Computed values

Crystal & Space group & Case & Method & Remark & Calculated energy gap [eV] & lab value \\
\hline
SiBr4 (tetrabromosilane) & C2/c & - & HSE06+D3 & - & 5.5 & - \\
VTe (vanadium monotelluride) & Cmcm & uniaxial [100] strain of +1.2% & HSE06 & - & 0.3 & - \\
Ag6Cu3In2 & C2/m & using the Au3Ag6In2 cell parameters & r2SCAN & - & 0.0 & - \\
InF3 (indium(III) fluoride) & R-3c & (0001) biaxial strain, ε∥ = +1.5%, ε⊥ = 0 & PBE0@PBE & - & 7.1 & unstrained InF3 (R-3c): band gap = 8.2 eV \\
Cu2Se3 & R-3m & - & HSE06+D3(BJ) & - & 0.0 & - \\
Cs2HgS2 & C2/m & - & HSE06 & - & 3.0 & - \\
Pb2GeO4 & Pmc21 & - & PBEsol & - & 0.3 & - \\
Te (tellurium) & P3_121 & uniaxial [0001] strain of +2.4% & LDA & - & 0.2 & unstrained Te (hexagonal, P3121): band gap = 0.33 eV \\
BeMgSe4Zn2 & Fmm2 & - & HSE06 & - & 3.2 & - \\
In5PAs4 & Imm2 & +0.75% biaxial strain in the (100) plane & revTPSS & - & 0.0 & - \\
SnGeSeTe & R3m & +1% uniaxial strain along [0001] & LDA & doubtful: the k-points may have missed a band edge, or a crossing of bands & 0.2 & - \\
CaGa2Li2Y & P-3m1 & - & HSE12s & - & 0.0 & - \\
Ba2MnMoO6 & I4/m & on the lattice of Sr2MnMoO6 & PBEsol & doubtful & 0.0 & - \\
HfIn5Pt & P4/mmm & - & vdW-DF-C09 & - & 0.0 & - \\
Br2Cl4K2Mn & I4/mmm & uniaxial [001] strain of +2.4% & evGW0@r2SCAN & - & 3.3 & - \\
La2Zr2O7 (lanthanum zirconate) & Fd-3m & +1% equibiaxial strain in (001) & HISS & - & 6.4 & - \\
Ti3RuZn2 & P4/mmm & - & WC & - & 0.0 & - \\
PtRu & R-3m & - & PBEsol+DMFT & - & 0.0 & - \\
Mo4Al & I4/m & - & HSE06 & - & 0.0 & - \\
Ag3TaSSe3 & R3m & - & r2SCAN & - & 1.9 & - \\
Ag3AuHg2O8 & P-1 & +2% uniaxial strain along [100] & r2SCAN & - & 0.9 & - \\
Al4CuNiRh6 & I4/mmm & -2.4% equibiaxial strain in (001) & PBEsol+DMFT & - & 0.0 & - \\
Al2CaO6Zr & R3 & - & r2SCAN & - & 4.9 & - \\
Al3Co4Ti & P4/mmm & - & vdW-DF3-opt1 & - & 0.0 & - \\
AsBaFMgO4 & C2/c & - & HSE06 & - & 5.9 & - \\
CoNiTiZn & F-43m & - & PBEsol & - & 0.0 & - \\
RhV & Pmma & using the NbRh cell parameters & HSE06 & - & 0.0 & - \\
Al8Cu3Ti & C222 & under 12 GPa & HSE06 & - & 0.0 & - \\
Pb5Mg2Se2Te5 & R3m & +1.5% biaxial strain in the (0001) plane, other dimensions held & HSE06 & - & 1.0 & - \\
CuAgHgSnTe4 & I-4 & - & r2SCAN & - & 0.0 & - \\
Hf4Se & Pm-3m & - & r2SCAN+rVV10 & - & 0.0 & - \\
NbSn2PtS8 & P2/m & - & PBEsol+DMFT & - & 0.0 & - \\